First-principles data

Task: estimate the r2SCAN molecular dynamics result for the recoil ejection of Cu from the surface of initially bare Cu(110), then modified (added Cl: 8.4 per nm²) (kick along the outward normal to the Cu atom, which has 7 Cu-Cu and 2 Cu-Cl bonds to the surface and lies 1.82 Å below the highest atom, 0.72 nm² cell at 0 K) (remark: not checked against measurements).
Answer: estimated outward kinetic energy of the ejected CuCl2 after a recoil of 6.24 eV 0.32 eV and estimated outward kinetic energy of the ejected CuCl2 after a recoil of 6.583 eV 0.19 eV